Computed values

- amorphous InGaZnO4 (cooled at 270 K/ps), Ga atom (bonded to 4 O at 1.83 to 1.84 Å), defect-free, quenched sample 2: LAK on r²SCAN geometries (remark: such values missed their lab check; a learned potential made the glass; the sign means little, as η is near 1) quadrupole coupling C_Q of ⁷¹Ga -13.2 MHz